{"compound": "TiRuNiAl", "space_group": "F-43m", "method": "DFT (PBEsol)", "lowest zone-center optical phonon frequency (negative if imaginary) [1/cm]": 196.7}
{"compound": "VIrPd", "space_group": "P6_3/mmc", "system": "lattice parameters set to VIrCo values", "method": "HSE06 hybrid DFT", "lowest zone-center optical phonon frequency (negative if imaginary) [1/cm]": 109.3}
{"compound": "TiTa2Si6", "space_group": "C222", "method": "PET-MAD-S 1.6 (machine-learned potential)", "lowest zone-center optical phonon frequency (negative if imaginary) [1/cm]": 127.4}
{"compound": "PbTiF6", "space_group": "Fm-3m", "method": "r2SCAN meta-GGA", "lowest zone-center optical phonon frequency (negative if imaginary) [1/cm]": -26.25, "one-third of the trace of the high-frequency dielectric tensor": 2.381, "n_avg (long-wavelength limit, mean over directions)": 1.543, "birefringence Δn (ne − no)": 0.000}